Within DFT-PBEsol, Ga4SrO7 (C2/c, #15) is found to have a theoretical lowest direct band-gap energy E_dir of 2.576 eV.